Calculated properties

gas-phase conversion of NbF₅ to Nb(PH₂)F₄ via protonolysis by PH₃ with release of HF by ωB97M-V//ωB97X-D3(BJ) (remark: this method missed its lab check on activation energies; the saddle lies below the separated products) => enthalpy barrier at 298 K with respect to the free reactants on the singlet potential energy surface 119.2 kJ mol⁻¹
Al8SbAs7 (F-43m), Fe on Al's site, an ordered alloy, on the 16e site with 3 As + 1 Sb neighbours at a mean 2.49 Å, with the pure elements as reservoirs by rev-vdW-DF2 with HSE06 band edges (remark: not checked against measurements) => formation energy ΔEf with the Fermi level at the center of the bandgap 2.13 eV, lowest-formation-energy charge state at midgap 0.00 e
an extra H atom in amorphous Ta50C25N25, in one cell, at the most stable site, with nearby atoms Ta 1.90, Ta 2.05, Ta 2.15 Å away by r2SCAN (remark: a learned potential made the glass) => lowest of the three normal-mode frequencies of hydrogen in a rigid host 851 cm⁻¹, partial-Hessian vibrational frequency (only the H atom displaced, middle of three modes) 941 cm⁻¹, vibrational frequency ν_max of H (highest of 3 modes, fixed host) 1452 cm⁻¹
an interstitial O2 molecule in amorphous In-Ga-Zn oxide (In:Ga:Zn = 3:1:2), at a site beside a void where it rests at charge 0 as a triplet O2 molecule, with O bonded to Zn at 2.27 Å, and O bonded to Zn at 2.13 Å by HISS (remark: a learned potential made the glass; not checked against measurements, and a related check on crystals missed; one site in one model; includes a lasting rearrangement of the glass) => trap depth Ec − Et (-/2-) 0.68 eV
ferroelectric orthorhombic HfO₂, Ta substituting for Hf neighboring Al substituting for Hf, charge +1, spin 1/2, about C1 symmetry, nucleus: Ta with 7 O at 1.93 to 2.26 Å, part of the defect, 4.19 Å from the atom with the most spin by PBEsol on HSE06 geometries (remark: transition-metal guests' couplings missed their lab check; the electron may be partly the host's own; the isotropic part lacks core polarization) => dipolar hyperfine coupling constant of ¹⁸¹Ta (T in A∥ = a_iso + 2T) 0.46 MHz
the reaction H2O* → OH* + H* on Mo(321) precovered with 1.2 PhEt per nm², 1.67 nm² cell, PhEt: ethylbenzene by harmonic transition-state theory on r²SCAN+rVV10//rev-vdW-DF2 (remark: the same calculation in rev-vdW-DF2 missed its lab check on clean surfaces' barriers) => log10(kf/s⁻¹) at 200 °C 10.1, log10(kf/s⁻¹) at 300 °C 10.6, log10(kf/s⁻¹) at 400 °C 10.9, 300 °C reverse rate constant per site at unit coverages, log10(k/s⁻¹) -7.1
isolated slab with 6 metal-atom layers built from bulk ferroelectric Pca21 Hf₀.₅Zr₀.₅O₂ in the (111) orientation, polar axis c, Hf and Zr in alternate planes, 1×2 cell, with 2 × (OH⁻ added on the positive face and H⁺ added on the negative face), doped with 1 Si for Hf per 91 Å² cell, dopants in the outermost cation layer at the polarization's positive face by one-shot HSE06 on r²SCAN+rVV10 orbitals and geometries (remark: the same calculation in r2SCAN+rVV10 missed its lab check; includes a lasting rearrangement of the host) => silicon segregation energy ΔE_seg (zero at the film center, negative = more stable) -1.685 eV per Si
monoclinic ZrO₂, Ga substituting for Zr neighboring Ga substituting for Zr, minimum-energy configuration at every charge state by HSE06 (remark: not checked against measurements) => ΔE_form at ε_vol = -1.5% (hydrostatic), q = -2, EF at VBM -24 meV, ΔE_form at ε_vol = +1.5% (hydrostatic), q = -2, EF at VBM 54 meV, formation energy at -2% (001) biaxial strain relative to the unstrained crystal, charge state -2, Fermi level at the valence band maximum -267 meV, formation energy at +2% (001) biaxial strain relative to the unstrained crystal, charge state -2, Fermi level at the valence band maximum 166 meV, strain-induced shift in formation energy for charge state q = -2 with EF at the valence band maximum, uniaxial stress along [100], ε = -1% 41 meV, strain-induced shift in formation energy for charge state q = -2 with EF at the valence band maximum, uniaxial stress along [100], ε = +1% -35 meV
A-La₂O₃, interstitial H atom neighboring a vacancy on the La sublattice, charge -2, C1 but nearly Cs symmetry, local vibrational mode: the 3rd highest of 3, a bend or wag of H across its bond to O by RPBE at r²SCAN's lattice (remark: its lab check passed, but had no case like this; may lie within the host's longitudinal optical band) => harmonic frequency 555 cm⁻¹
amorphous In2O3, In atom (bonded to 6 O at 2.12 to 2.41 Å), defect-free, quenched sample 6 by r2SCAN (remark: such values missed their lab check, which had only other elements; a learned potential made the glass) => ¹¹⁵In quadrupolar coupling constant C_Q 136 MHz, asymmetry parameter η of the electric field gradient tensor 0.85
gaseous AsFCl2, name: dichlorofluoroarsine by binary-encounter-Bethe (BEB) theory on G0W0 levels//ωB97X-D3(BJ) (remark: not checked against measurements) => total cross section for ionization by electron impact at 100 eV 10.7 Å², total cross section for ionization by electron impact at 200 eV 8.50 Å², total cross section for ionization by electron impact at 500 eV 5.00 Å², total cross section for ionization by electron impact at 1000 eV 3.03 Å²
sapphire (Al₂O₃), F substituting for O neighboring Ca substituting for Al, charge -1, spin 1/2, about C1 symmetry, nucleus: O with 4 Al at 1.86 to 1.99 Å, 1.88 Å from the atom with the most spin by PBEsol on HSE06 geometries (remark: this charge is never the stable one) => ¹⁷O Fermi contact term -103 MHz, axial component of the ¹⁷O hyperfine tensor, (A∥ − A_iso)/2 -5.44 MHz, ¹⁷O CQ 1.98 MHz, spin density integrated over the atom's Voronoi cell 0.064 electrons
zinc-blende GeSi (F-43m), interstitial Fe, ordered model, charge +1, 3 unpaired electrons by r2SCAN (remark: rough, as its electronic state depends on the k-points) => d(Fe–Ge) for the 4th–6th nearest Ge atoms 2.86 Å, Fe–Ge stretching force constant for the 4th to 6th nearest Ge atoms 1.2 eV/Å²
the gas-phase dissociation NbCl4(OiPr)⁺ → NbCl4 + OiPr⁺ (rearranged) by ωB97M-V//ωB97X-D3(BJ) (remark: not checked against measurements; the ion is at best metastable) => dissociation energy at 0 K -0.70 eV
Ga₂SeTe (GaSe structure) bilayer, layers ordered Se-Ga-Ga-Te then Te-Ga-Ga-Se going up, under AbbA BccB → AbbA CaaC sliding, stacking notation starts at the bottom, capitals mark anions by rev-vdW-DF2 (remark: not checked against measurements) => unit-cell parameter frozen at the single-layer value 3.945 Å, shift in the vacuum electrostatic potential step, Δ(V_above − V_below) 74.9 mV, magnitude of ΔP_2D/2 on switching (out-of-plane dipole per unit area) 0.332 pC/m, monolayer 2D elastic constant C11 63.9 N/m, monolayer 2D elastic constant C12 13.8 N/m
bare (111)-oriented Ir, band of the bend of IrH bonded to 9 Ir (the higher in wavenumber of 2 such; one mode per cell) at the reacting site before the step Et* + H* → C2H6 (earlier: C2H6 dissociates at a bond to H), simulation cell of 1.0 nm² by r²SCAN+rVV10 (remark: not checked against measurements) => IR intensity per cell with the field normal to the surface 0.0 km/mol
amorphous InGaZnO_x (In/Ga/Zn molar ratio 1/3/6), O atom (bonded to 1 In, 2 Ga and 1 Zn; 3.91 Å from the defect) at interstitial H (charge +1; as a hydroxyl; nearest metals Ga at 2.2 Å, Zn at 2.3 Å, Zn at 2.3 Å, Zn at 2.7 Å and Zn at 2.8 Å) by r2SCAN (remark: such values missed their lab check; a learned potential made the glass; includes a lasting rearrangement of the glass) => ¹⁷O quadrupolar coupling constant C_Q 2.95 MHz, asymmetry parameter η of the electric field gradient tensor 0.65
diamond-cubic Ge, interstitial H atom neighboring C on a lattice site, at the measured lattice, charge 0, spin 1/2, about C3v symmetry, nucleus: Ge with 1 H at 2.17 Å and 3 Ge at 2.41 to 2.42 Å, with the most spin by PBEsol on HSE06 geometries (remark: the isotropic part lacks core polarization) => ⁷³Ge Fermi contact hyperfine interaction -42.9 MHz, anisotropic ⁷³Ge hyperfine coupling constant b (A∥ = a + 2b) -20.4 MHz
cubic GaAs, interstitial Pt atom, minimum-energy configuration at every charge state by HSE06 => ΔE^f (q = 0, hydrostatic, ΔV/V0 = -1.5%) 116 meV, ΔE^f (q = 0, hydrostatic, ΔV/V0 = +1.5%) -110 meV, strain-induced change in formation energy of the defect in charge state 0, most favourable orientation, (001) biaxial strain of -2% 173 meV, strain-induced change in formation energy of the defect in charge state 0, most favourable orientation, (001) biaxial strain of +2% -168 meV, change in defect formation energy at -1% strain under uniaxial stress along [110] for charge state 0, most favorable orientation 42 meV, change in defect formation energy at +1% strain under uniaxial stress along [110] for charge state 0, most favorable orientation -47 meV
bare InP(110), reaction MeOH → OMe* + H* (dissociative adsorption), 1.47 nm² cell by r²SCAN+rVV10 => R(H-P) in the transition-state geometry, new bond 1.55 Å, R(O-In) in the transition-state geometry, new bond 2.12 Å, TS bond length of the H–O bond that is cleaved 1.55 Å, νi(TS), lower bound 844 cm⁻¹
F- and NH-containing amorphous Si₃N₄ after atomic rearrangement, one impact of a neutral 50 eV Ar atom, incident at 55° from the normal, on a line that passes 0.90 Å from H 0.7 Å above the top and 0.89 Å from N at the top, slab at 0 K by RPBE on r²SCAN geometries (remark: not checked against measurements; one trajectory, not a mean; a learned potential made the glass) => permanent energy change of the relaxed substrate and any sputtered or scattered species at rest, referenced to the unbombarded substrate and free projectile 5.95 eV
ZrHfO₄ (Pc, #7), F substituting for O neighboring Al substituting for Zr, polar orthorhombic polymorph, (001) planes occupied alternately by hafnium and zirconium, defect of net charge -2 at the oxygen position 2.04 to 2.16 Å from 2 Zr and 2.13 Å from 1 Hf by r2SCAN => Bader charge on a single O atom at 3.1 Å from the defect centre -1.31 e, Bader charge on a single Hf atom at 3.2 Å from the defect centre 2.65 e, Bader charge on a single O atom at 3.3 Å from the defect centre -1.34 e, Bader charge on a single O atom at 3.4 Å from the defect centre -1.36 e, Bader charge on a single Hf atom at 3.5 Å from the defect centre 2.42 e, Bader charge on a single Hf atom at 3.6 Å from the defect centre 2.64 e
Si(100)-(2×1), with one F on each dimer atom, O atom (in O2Ru; bonded to Ru) of reacted RuO4 (split into O2Ru (on Si) and 2 × O (on Si)), coverage 0.85 per nm² by r²SCAN ΔSCF on r²SCAN+rVV10 geometries (remark: its lab check passed, but had no case like this; other products may be lower; less sure, as electrons probably drifted into a level that the hole pulls down) => binding energy Eb of the oxygen 1s level with respect to the vacuum level of the surface without adsorbates (calibrated to one measured line) 536.49 eV
surface reaction CH₃CH₂I_ads → CH₃CHI_ads + H_ads on Ru(0001) with 2.0 × 10¹⁴ cm⁻² of preadsorbed CH₂CHCHCH₂, A = 1.02 nm² by RPBE//rev-vdW-DF2 (remark: only an estimate, as no saddle converged; further bonds break past the saddle; the top lies below the separated reactants or products) => activation energy from the adsorbed reactant 0.85 eV
F on O's site in amorphous Ga-Zn oxide (Ga:Zn = 1:5), mean over 4 sites with 1 Ga + 3 Zn around the replaced O by HSE06 (remark: a learned potential made the glass; not checked against measurements; some of its traps are shallow in r2SCAN, and may ionise in a larger cell) => trap depth Ec − Et (+/-) -0.38 eV
dissociation of SiH₃N(C(CH₃)(NCH₃))(CH₃)* into SiH₂N(C(CH₃)(NCH₃))(CH₃)* and H* on Co/Si-terminated CoSi₂(110) by harmonic transition-state theory on optB88-vdW//rev-vdW-DF2 (remark: the same calculation in rev-vdW-DF2 missed its lab check on barriers; it probably has a faster way to split) => log10(kf/s⁻¹) at 200 °C 10.1, log10(kf/s⁻¹) at 300 °C 10.6, log10(kf/s⁻¹) at 400 °C 10.9, 300 °C reverse rate constant per site at unit coverages, log10(k/s⁻¹) -0.3, log10 γ at 300 °C, γ = reaction probability per gas-surface collision -0.5
hydrogen interstitial (H_i) in the vicinity of the bixbyite In₂O₃(001)–amorphous Al₂O₃ interface, bixbyite In₂O₃, 2.3 Å from interface 1, O CN = 1 at q = +1, In CN = 2 at q = -1 by HSE06 (remark: one site in one model) => spin-only total magnetic moment of the supercell, charge state +1 0.00 μ_B, shortest bond length of the H atom, to O, charge state +1 0.977 Å, IAO partial charge on H (charge state +1) 0.37 e
gas-phase intermediate of the ligand exchange TaBr₅ + Al(N(CH₃)₂)3 → Ta(N(CH₃)₂)Br₄ + Al(N(CH₃)₂)2Br, 2S+1 = 1, both reactant-side and product-side bonds present by ωB97X-D3(BJ) => S_rel (298 K, 1 bar, separated reactants as zero) -201.7 J/(mol K), net Hirshfeld charge on the first reactant moiety 0.07 e
NbC (Fm-3m), Ni migration by the vacancy mechanism, on Nb's site, paired with a vacancy of Nb by RPBE on r²SCAN geometries => magnetic moment of Ni in the lowest-energy state 0.55 μ_B
SiO₂(101) (α-cristobalite, 4.9 single silanols/nm²), band of the rock of CH2 bonded to C and N (mixed with the rock of CH3 bonded to C; the higher in wavenumber of 2 such; one mode per cell) at the reacting site after the step O-SiMe3* + SiH2(NEt2)2 → O-SiH2(NEt2)* + SiMe3(NEt2) (earlier: SiMe3(NMe2) binds at O-H and loses NMe2 as HNMe2), simulation cell of 1.6 nm² by PBEsol (remark: not checked against measurements; the product may have lower forms) => IR intensity per cell with the field normal to the surface 0.5 km/mol
2H-WSe₂ (P6₃/mmc, #194), N substituting for Se neighboring N substituting for Se, 2H polytype, at the measured lattice, charge 0, Cs symmetry, atom: the other of the defect's two N, with 3 W as neighbours by r2SCAN => highest local vibrational mode (LVM) frequency with only this atom allowed to move 589 cm⁻¹, single-atom vibrational frequency along the axis of intermediate stiffness with all other atoms frozen 570 cm⁻¹, Einstein wavenumber along the softest principal axis (all other atoms fixed) 535 cm⁻¹
gallium zinc oxide (amorphous, 2 Ga per 1 Zn), Ga atom (with a share of the trapped electrons; neighbours O at 1.86, 1.87 and 1.92 Å; nearest metal Ga at 2.43 Å; 2.77 Å from the defect) at an O vacancy (charge 0; the missing O was bonded to 3 Ga; nearest metals Ga at 1.4 Å, Ga at 2.2 Å, Ga at 2.8 Å, Zn at 3.3 Å and Ga at 3.3 Å) by r2SCAN (remark: not checked against measurements; a learned potential made the glass; with the core hole its sign may differ) => initial-state Ga 1s core-level shift (CLS) from the mean Ga binding energy in the defect-free film -0.28 eV, Ga 1s binding energy shift without final-state effects, relative to the same atom in the absence of the defect -0.13 eV